At the LDA level, CrCo$_{3}$Sb$_{4}$ in P$\bar{3}$m1 (collinear up-up-down state) shows a net magnetization of 0.1 μ_B/atom. At the r2SCAN+rVV10 level, Sc2C in P-3m1 (-2.25% biaxial strain in the (0001) plane) shows a cell volume per atom of 17 Å^3/atom. According to GGA-PBEsol, CsMnF$_{6}$ in R$\bar{3}$m (at the lattice parameters of CsReF$_{6}$) has a net magnetization of 0.2 μ_B/atom. At the LDA level, Ir10CuPd in P-6m2 shows a theoretical bandgap energy of 0.0 eV. According to HSE, Pb$_{2}$SnMgTe$_{4}$ in R$\bar{3}$m (remark: doubtful: it includes the strain energy of another functional's geometry) has a formation energy of -0.5 eV/atom. According to r²SCAN, CoNiAl in P3m1 (remark: doubtful) has an elastic stiffness coefficient c$_{44}$ of 73.96 GPa, a Poisson's ratio (Voigt–Reuss–Hill average) of 0.294, a polycrystalline longitudinal sound velocity of 6.198 km/s, a polycrystalline shear wave velocity of 3.349 km/s and a Debye temperature from elastic constants of 486.3 K. According to HSE, KVS$_{2}$O$_{8}$ in C2/m has a theoretical bandgap energy of 2.8 eV. According to GGA-PBEsol, Nb$_{6}$CoRh in Pm$\bar{3}$ has a formation energy of -0.2 eV/atom. At the GGA-PBEsol level, Ga$_{4}$Al$_{3}$InAs$_{6}$Sb$_{2}$ in Cm (+1.2% uniaxial strain parallel to [100]) shows an E(ε) − E(0) of 1.007 meV atom⁻¹ and a uniaxial tensile stress (negative in compression) of 1.119 GPa. At the r2SCAN+rVV10 level, TiMo$_{2}$TaTe$_{8}$ in Pmm2 shows a formation energy of -0.4 eV/atom. At the r2SCAN+rVV10 level, Ge$_{2}$MnTe$_{4}$ in R$\bar{3}$m ((0001) plane strained biaxially by +1.5%, remaining dimensions unchanged) (remark: doubtful) shows an E(ε) − E(0) of 3.738 meV atom⁻¹. According to SevenNet-l3i5 (machine-learned potential), V3Nb7 in C2/m has a Hill shear modulus of 21.83 GPa, an isotropic Young's modulus in the Voigt–Reuss–Hill (VRH) scheme of 62.90 GPa, a Poisson's ratio (Voigt–Reuss–Hill average) of 0.441, a polycrystalline longitudinal sound velocity of 5.102 km/s, a polycrystalline shear wave velocity of 1.663 km/s and a Debye temperature from elastic constants of 219.6 K. According to mTASK, C$_{2}$N$_{2}$Te$_{3}$ in Pnma (biaxially strained by +3.6% in the (100) plane) has an electron effective mass of 0.70 mₑ. At the r2SCAN+rVV10 level, V$_{3}$Cr$_{2}$ in I4/mmm (remark: doubtful: it includes the strain energy of another functional's geometry) shows a formation energy of 0.0 eV/atom. At the rigid-ion Morse (force field) level, rock-salt SrO in Fm$\bar{3}$m (biaxially strained by +3% in the (110) plane) shows an E(ε) − E(0) of 12.51 meV atom⁻¹ and a mean in-plane stress (negative in compression) of 3.777 GPa. At the rSCAN level, NaInCr$_{2}$O$_{8}$ in C2/m shows a theoretical min. direct gap of 2.709 eV. According to vdW-DF2, Nb$_{6}$Au$_{7}$ in R$\bar{3}$m has a density of states within about 0.4 eV of the Fermi energy of 1.050 states/eV per atom. At the r²SCAN level, MoNO5 in C2/c (at 4 GPa) shows a cell volume per atom of 10 Å^3/atom. According to r²SCAN, Mn$_{3}$FePt$_{2}$Ni$_{6}$ in Pmm2 has a formation energy of -0.3 eV/atom. At the GGA-PBEsol level, Cr3NbHf2N6 in P3m1 (at 7.5 GPa) shows a volume change of -2.589 %. According to GGA-PBEsol, CNb2 in P-3m1 (on the lattice of CV2) has a density of states within about 0.2 eV of the Fermi energy of 0.501 states/eV per atom and a ⟨v$_{F}$⟩ of 5.244 10⁵ m/s. At the HSE level, Ag$_{2}$BiPO$_{6}$ in C2/m shows an average distance from the Bi site to its 2 nearest neighbors of 2.015 Å. According to PET-OMAD-S (machine-learned potential), Mg4La2PtAg in Amm2 (remark: without LO-TO splitting) has a highest phonon wavenumber at q = 0 (without LO–TO splitting) of 252 cm⁻¹. At the GGA-PBEsol level, Mo$_{2}$Co in I4/mcm shows a cell volume per atom of 14 Å^3/atom. According to AK13, Nb$_{2}$O$_{5}$ in P$\bar{1}$ (pressurized to 4 GPa) has an electron effective mass of 1.23 mₑ. Experimentally, Nb2O5 (phase not stated) at ambient pressure has an electron mass of 3 m_e (density-of-states). According to r²SCAN, MnCr$_{2}$SnSe$_{6}$ in R3 (at the lattice parameters of MnCr$_{2}$GeSe$_{6}$) has a net magnetization of 1.1 μ_B/atom. According to MACE-MPA-0 (machine-learned potential), Hg$_{2}$SSe in Pmmn has a formation energy of 0.0 eV/atom. According to TM, Ta$_{3}$Ni$_{4}$ in I4/mmm (+2% [100] uniaxial strain, lateral dimensions fixed) has a density of states within about 0.2 eV of the Fermi energy of 0.510 states/eV per atom. At the r²SCAN level, PtPdNiGa in Pmmm shows a lattice parameter a of 3.595 Å, a cell length b of 3.887 Å, a unit-cell edge length c of 3.913 Å, a crystal density of 13.06 g/cm³ and a mean nearest-neighbor separation of 2.647 Å. According to r²SCAN, VSn$_{4}$ in I$\bar{4}$2m (remark: doubtful) has a density of states within about 0.4 eV of the Fermi energy of 0.398 states/eV per atom and a max. atomic spin moment m$_{s}$ of 2.055 μ_B. According to r2SCANh, SnMg$_{7}$S$_{6}$Se$_{2}$ in P3m1 has a theoretical min. direct gap of 2.118 eV. At the HSEsol level, hexagonal Co$_{3}$N ((10$\bar{1}$0) plane strained biaxially by +1.6%, remaining dimensions unchanged) shows a net magnetization of 1.0 μ_B/atom.